{"compound": "Ti2PtPdGa2", "space_group": "P-6m2", "system": "Hg substituting for Ga (next to 3 Pd, 2 Pt and 6 Ti), 25% Hg", "method": "SCAN", "density of states within about 0.4 eV of the Fermi energy [states/eV per atom]": 0.576}
{"compound": "ordered Pt2Ge0.2Si0.8", "space_group": "C2/m", "system": "substitutional copper on the platinum site (next to 1 Ge, 6 Pt and 3 Si), 10% Cu doping", "method": "BEEF-vdW", "density of states within about 0.4 eV of the Fermi energy [states/eV per atom]": 0.331}
{"compound": "IrRhIn2", "space_group": "P4/mmm", "method": "HISS", "density of states within about 0.4 eV of the Fermi energy [states/eV per atom]": 0.307}
{"compound": "LaGa2Ge2", "space_group": "P-3m1", "system": "neutral gallium vacancy defect, periodic cell with 30 atoms", "method": "hybrid DFT (HSE06)", "density of states within about 0.4 eV of the Fermi energy [states/eV per atom]": 0.237}
{"compound": "Mo2V2S5Se3", "space_group": "Pm", "system": "neutral Se-on-Mo antisite (next to 6 S), 24-atom cell", "method": "HISS", "density of states within about 0.4 eV of the Fermi energy [states/eV per atom]": 0.206}
{"compound": "PdAsO4", "space_group": "I41md", "system": "substitutional tin on the arsenic site, sublattice concentration 1/6", "method": "OFR2", "density of states within about 0.4 eV of the Fermi energy [states/eV per atom]": 0.301}
{"compound": "La2IrNi4Sb3", "space_group": "P-4m2", "system": "substitutional tin on the antimony site (4-fold site), 16.7% Sn doping", "method": "DFT (PBEsol)", "density of states within about 0.4 eV of the Fermi energy [states/eV per atom]": 0.897}
{"compound": "ordered Mo0.5W0.5PO4F", "space_group": "P-1", "method": "DFT (PBEsol)", "remark": "doubtful", "density of states within about 0.4 eV of the Fermi energy [states/eV per atom]": 0.323, "degree of spin polarisation around E_F [%]": -30.21, "enthalpy of mixing ΔH_mix from the C2/c end members WPO4F and MoPO4F [meV atom⁻¹]": -35.71}
{"compound": "K2BaTa3O9", "space_group": "P-3m1", "system": "substitutional niobium on the tantalum site (site 2 of 2), sublattice concentration 1/6", "method": "rMS-RPBEl", "density of states within about 0.4 eV of the Fermi energy [states/eV per atom]": 0.140}
{"compound": "Sc5Ga3", "space_group": "C2/m", "system": "substitutional indium on the gallium site (site 2 of 2), sublattice concentration 1/12", "method": "DFT (r2SCAN)", "density of states within about 0.4 eV of the Fermi energy [states/eV per atom]": 0.827}
{"compound": "Zr2Cu2Zn", "space_group": "P4/mbm", "system": "substitutional lithium on the zinc site, sublattice concentration 1/6", "method": "DFT (r2SCAN)", "density of states within about 0.4 eV of the Fermi energy [states/eV per atom]": 0.852}
{"compound": "Hf3InN", "space_group": "Cmcm", "system": "neutral hafnium vacancy defect (14-fold site), periodic cell with 30 atoms", "method": "optB88-vdW", "density of states within about 0.4 eV of the Fermi energy [states/eV per atom]": 0.520}
{"compound": "ordered Hf0.75Ti0.25C", "space_group": "C2/m", "system": "substitutional zirconium on the titanium site, sublattice concentration 1/6", "method": "DFT (PBEsol)", "density of states within about 0.4 eV of the Fermi energy [states/eV per atom]": 0.156}
{"compound": "ZnInGeAs3", "space_group": "Cm", "system": "substitutional bismuth on the zinc site, sublattice concentration 1/6", "method": "optB88-vdW", "density of states within about 0.4 eV of the Fermi energy [states/eV per atom]": 0.142}
{"compound": "In5Al", "space_group": "Cmmm", "method": "HSE12", "remark": "doubtful", "density of states within about 0.4 eV of the Fermi energy [states/eV per atom]": 0.404}
{"compound": "hP12-WB2", "space_group": "P63/mmc", "method": "TASK", "density of states within about 0.4 eV of the Fermi energy [states/eV per atom]": 0.227}
{"compound": "FePt6Cu", "space_group": "Fm-3m", "system": "neutral iron-on-copper antisite, periodic cell with 32 atoms", "method": "hybrid DFT (HSE06)", "remark": "not the ground state", "density of states within about 0.4 eV of the Fermi energy [states/eV per atom]": 0.445, "degree of spin polarisation around E_F [%]": 9.61, "maximum spin magnetic moment on a single atom [Bohr magnetons]": 3.824}
{"compound": "Mg3Y3CuZnGa", "space_group": "P3", "system": "neutral Ga-on-Y antisite, 27-atom cell", "method": "DFT (PBEsol)", "density of states within about 0.4 eV of the Fermi energy [states/eV per atom]": 0.692}
{"compound": "Ba4PtPdBr2", "space_group": "P2/m", "system": "neutral platinum vacancy defect, periodic cell with 32 atoms", "method": "DFT-LDA", "density of states within about 0.4 eV of the Fermi energy [states/eV per atom]": 0.535}
{"compound": "CaAuZnGa2", "space_group": "Imm2", "system": "neutral gallium vacancy defect (5-fold site), periodic cell with 25 atoms", "method": "DFT (r2SCAN)", "density of states within about 0.4 eV of the Fermi energy [states/eV per atom]": 0.384}
{"compound": "Mg3LaAl8", "space_group": "P3", "system": "neutral magnesium-on-aluminum antisite (site 1 of 4), periodic cell with 36 atoms", "method": "DFT (PBEsol)", "density of states within about 0.4 eV of the Fermi energy [states/eV per atom]": 0.428}
{"compound": "BaZn2Bi2", "space_group": "I4/mmm", "system": "P substituting for Bi, 25% P", "method": "hybrid DFT (HSE06)", "remark": "doubtful", "density of states within about 0.4 eV of the Fermi energy [states/eV per atom]": 0.219}
{"compound": "Fe2CoNi5", "space_group": "Cmmm", "method": "optB88-vdW", "density of states within about 0.4 eV of the Fermi energy [states/eV per atom]": 0.864, "degree of spin polarisation around E_F [%]": -53.94, "maximum spin magnetic moment on a single atom [Bohr magnetons]": 2.751}
{"compound": "Ti2NbVSi4", "space_group": "Pmmm", "method": "DFT-LDA", "density of states within about 0.4 eV of the Fermi energy [states/eV per atom]": 0.606}